| Crystal | Space group | System | Functional | Remark | Result |
|---|---|---|---|---|---|
| perovskite SrTiO3 with 1 Zr for Ti in 4 formula units | - | (111) film clamped to the lattice of SrRuO3, space group P1, pseudocubic axes a ≤ b ≤ c, single domain at 0 K and fixed strain | LDA | the same calculation in r2SCAN+rVV10 missed its lab check; for one orientation of the dopants; the cell is polar, so this may be a frozen ferroelectric's response; r2SCAN+rVV10 missed a lab check of how strain shifts anatase's soft mode; omits the quantum motion that keeps real SrTiO3 non-polar | induced out-of-plane polarisation at a field of 1 MV/cm, in the softer sense 12.58 μC/cm²; stored energy density U (E = 1 MV/cm, out of plane, softer polarity) 4.62 J/cm³ |
| (01-12) InF3 surface | - | reaction In* + 3 F* + 2 SiH4(g) → In vacancy + InH2F(g) + 2 SiH3F(g) at a top In atom (originally bonded to 6 F), simulation cell with a 1.17 nm² cross-section parallel to the surface | ωB97M-V//r²SCAN+rVV10 | r2SCAN+rVV10 missed its lab check on which materials etch | overall reaction energy per removed atom 3.04 eV |
| the reaction H2O* + O* → 2 OH* on Mo/Si-terminated tetragonal MoSi2(110) | - | - | harmonic transition-state theory on rev-vdW-DF2 | this method missed its lab check on barriers | log10 of the backward rate constant in site⁻¹ s⁻¹ at 300 °C and unit coverages 11.8 |
| a-HfO2 with an OH site density of 6.7 sites/nm² | - | pinacolborane adsorbed, cell footprint 1.19 nm² | HSE06-D3(BJ)//r²SCAN+rVV10 | not checked against measurements; includes a surface proton's move; one patch of a glass that a learned potential made | molecular adsorption energy (negative if bound) -1.70 eV |
| niobium phosphide (NbP) | I41md, no. 109 | freestanding nanowire (growth direction [100], diameter 1.21 nm), 24-atom Nb12P12 repeat unit, axial transport at 300 K | r2SCAN | not checked against measurements; magnetic here, unlike the bulk, perhaps spuriously | ballistic Landauer conductance 5.94 G₀; specific ballistic conductance G_b/A 0.399 ×10¹⁵ S/m²; ballistic conductance per unit area normalised by its bulk value 6.61; ratio of electrical conductivity to that of the bulk for a common constant relaxation time 4.13; majority-spin fraction of the ballistic conductance 60 % |
| zirconium nitride (ZrN) | Fm-3m, no. 225 | Ru_N | PBEsol on r²SCAN geometries | not checked against measurements | dissolution energy of Ru with bulk Ru and N2 as reference states 7.36 eV |
| gas-phase reaction TiMe4 → TiMe3 + Me | - | - | ωB97M(2)//PBE0-D3(BJ) | - | BDE_298 264.1 kJ mol⁻¹ |
| clean Mo(110) | - | C atom (bonded to 2 H and 2 C; one of 2 alike) of intact adsorbed (benzene)(1,3-cyclohexadiene)ruthenium, at a coverage of 0.89/nm² | r²SCAN ΔSCF on r²SCAN+rVV10 geometries | its lab check passed, but had no case like this; partly dissociated, with a bond stretched by over 18%; the hole is probably overscreened in this small cell; a charge-transfer final state, so the main line may lie higher | C 1s core-electron binding energy (CEBE) from E_F on a scale anchored to one measured line 285.48 eV |
| β-Si3N4(0001) surface with 6.0 NH2/nm² and 6.0 NH/nm² | - | reaction N-H* + SiHCl3 → N-SiHCl2* + HCl (first ligand exchange), cell cross-section 1.50 nm² parallel to the surface | RPBE//r²SCAN+rVV10 | not checked against measurements | net reaction energy including product desorption, from separated reactants to separated products 0.31 eV; energy of the adsorbed products relative to the separated reactants, before desorption 0.44 eV; energy required to desorb the gaseous product -0.13 eV |
| gas-phase reaction Hf(OtBu)4 + H2S → Hf(OtBu)3(SH) + tBuOH | - | - | transition-state theory on ωB97M(2)//PBE0-D3(BJ) | not checked against measurements; the saddle lies below the separated products; the barrier from the reactants' complex may be much higher | base-10 logarithm of the per-molecule reaction rate in s⁻¹ at 200 °C and p(co-reactant) = 100 Pa -1.3; base-10 logarithm of the per-molecule reaction rate in s⁻¹ at 300 °C and p(co-reactant) = 100 Pa -1.1; base-10 logarithm of the per-molecule reaction rate in s⁻¹ at 400 °C and p(co-reactant) = 100 Pa -0.9 |
| diamond cubic Si | - | As_i, μ_tot(q = +3) = 0 μB, μ_tot(q = +2) = 1 μB | HSE06 | the same atoms are lower as another defect; it has rearranged away from the named sites; one charge is never the lowest (negative U) | (3+/2+) level relative to the valence band maximum 0.42 eV; (3+/2+) level's depth below the conduction band minimum 0.72 eV |
| H-terminated Ge(100)-(2×1) (one H per dimer atom) | - | etch step (*Ge)2(*GeH)GeH + HF(g) + H2O(g) → (*Ge)2(*GeH)GeF + H2(g) + H2O(g) (HF replacing H, with H2O as the proton's relay), computational cell spanning 1.28 nm² in the surface plane | transition-state theory on HSE06-D3(BJ)//r²SCAN+rVV10 with a ωB97M-V cluster correction | r2SCAN+rVV10 missed its lab check on barriers | log10(k/s⁻¹) for barrier crossing from the adsorbed state at 25 °C -16.0; log10(k/s⁻¹) for barrier crossing from the adsorbed state at 250 °C -3.9; log10(k/s⁻¹) for barrier crossing from the adsorbed state at 600 °C 2.5 |
| rutile GeO2 | P42/mnm, no. 136 | N_O–N_O complex, charge +2, atom: N with 1 N at 1.24 Å and 1 Ge at 1.82 Å, part of the defect | r²SCAN ΔSCF | such values missed their lab check | initial-state term of ΔE_B(N 1s) (reference: N on the O site, defect charge -1) 5.24 eV |
| SiMe3Cl adsorbed on a free monolayer of WSe2 | - | adsorbed as the whole molecule, 0.66 per square nanometre | RPBE-D3//r²SCAN+rVV10 | not checked against measurements | electronic adsorption energy ΔE_ads, exothermic negative -0.46 eV |
| isolated neutral K–Ta diatomic system | - | zero of energy at infinitely separated atoms, lowest electronic state obtained | scalar-relativistic LDA | not checked against measurements; lacks spin-orbit coupling, which matters here | interaction energy ΔE_int at 2.8 Å -1.143 eV |
| rhodium boride (Rh7B3) | P63mc, no. 186 | - | rev-vdW-DF2 | not checked against measurements | heat of formation at 298 K from harmonic phonons -0.246 eV/atom |